Formula  Space group  Functional  Result
monoclinic CaMo(BO₃)₂  C2/c  r²SCAN+U  mean local plus induced spin moment per Mo atom 2 μ_B
triclinic Ba-Sr-Ca compound Ba₅Sr₂Ca₁₂  P-1  r²SCAN  smallest calcium–calcium separation d_min 3.62 Å; nearest-neighbour bond length d(Sr–Ca) 3.86 Å; nearest-neighbour bond length d(Ba–Ca) 3.98 Å
orthorhombic tantalum cobalt boride (Ta₂CoB₂)  Immm  r²SCAN  density of states at the Fermi level with spin-orbit coupling 0.39 per eV per atom; SOC-corrected cohesive energy 7.10 eV atom⁻¹
trigonal potassium thallium chromium oxide (K₃TlCr₂O₈)  P-3m1  r²SCAN shifted to the HSE06 gap  long-wavelength limit of the optical refractive index n_∞ 1.97; high-frequency relative permittivity 3.89; refractive index n (λ = 589 nm) 2.07; optical birefringence (λ → ∞) 0.012; birefringence at 589 nm 0.002; Abbe no. 12
rhombohedral rubidium silver indium bromide (RbAg₂InBr₆)  R3  r²SCAN+rVV10  energy above hull (E_hull) 51 meV atom⁻¹; cohesive energy 2.81 eV atom⁻¹; crystal density 4.92 g cm⁻³
rhombohedral cesium lithium gallium fluoride (Cs₂LiGa₃F₁₂)  R-3m  r²SCAN  energy above hull (E_hull) 0.0 meV atom⁻¹; cohesive energy 4.27 eV atom⁻¹; crystal density 4.43 g cm⁻³
monoclinic lithium copper neptunium sulfide (Li₂CuNpS₄)  P2/m  r²SCAN  cell volume per atom 18 Å³ per atom
orthorhombic magnesium iridium boride (Mg₆Ir₁₁B₆)  Pmmm  r²SCAN  Drude plasma frequency 3.42 eV; root mean square (RMS) electron velocity on the Fermi surface 5.90 ×10⁵ m/s; interconnect figure of merit ρλ 26.5 ×10⁻¹⁶ Ω m²; minimum plasma energy ħω_p 2.53 eV; maximum plasma frequency 4.02 eV; ρ × λ (best axis) 20.8 ×10⁻¹⁶ Ω m²
monoclinic lithium yttrium bromide (Li₃YBr₆)  C2  r²SCAN+rVV10  theoretical minimum direct energy gap 4.64 eV
cubic lanthanum iridium germanide (La₄Ir₇Ge₆)  Im-3m  r²SCAN  lightness (L*) 78; redness (a*) -1; CIE 1976 b* coordinate 2; CIELAB chroma 2
MgHfPd3  Cm  r²SCAN  Hf 5d projected DOS at the Fermi level (states/eV per Hf atom) 0.99; Pd 4d projected DOS at the Fermi level (states/eV per Pd atom) 0.16
hexagonal Ca-Sc-Mg compound CaScMg₆  P-6m2  r²SCAN  interband imaginary permittivity ε″ at 3 eV 7.4; interband imaginary permittivity ε″ at 5 eV 2.7